formula; space group; method; result
Y2AuSb4; P-4m2; r2SCAN+rVV10; "interband part of Im ε(ω) at a photon energy of 0.5 eV 37; interband part of Im ε(ω) at a photon energy of 0.75 eV 25; interband part of Im ε(ω) at a photon energy of 1 eV 26; interband part of Im ε(ω) at a photon energy of 1.25 eV 22; interband part of Im ε(ω) at a photon energy of 1.5 eV 12; interband part of Im ε(ω) at a photon energy of 2 eV 12"
Co5Pt; P-62m; r²SCAN; "interband part of Im ε(ω) at a photon energy of 3 eV 17; interband part of Im ε(ω) at a photon energy of 5 eV 5.5"
Sr2Cu4Ge3Sb; P-4m2; r²SCAN; "interband part of Im ε(ω) at a photon energy of 3 eV 13; interband part of Im ε(ω) at a photon energy of 5 eV 7.3"
Y6GeS5; C2/m; r²SCAN; "interband part of Im ε(ω) at a photon energy of 3 eV 4.9; interband part of Im ε(ω) at a photon energy of 5 eV 4.4"
BaCa2Pt9; R-3m; r²SCAN; "interband part of Im ε(ω) at a photon energy of 3 eV 12; interband part of Im ε(ω) at a photon energy of 5 eV 5.7"
Ti3ZnC; Pm-3m; r²SCAN; "interband part of Im ε(ω) at a photon energy of 3 eV 13; interband part of Im ε(ω) at a photon energy of 5 eV 9.8"
NdRhIn5; P4/mmm; r²SCAN; "interband part of Im ε(ω) at a photon energy of 3 eV 13; interband part of Im ε(ω) at a photon energy of 5 eV 6.7"
Ba2Ag3In5; P-4m2; r²SCAN; "interband part of Im ε(ω) at a photon energy of 3 eV 10; interband part of Im ε(ω) at a photon energy of 5 eV 4.0"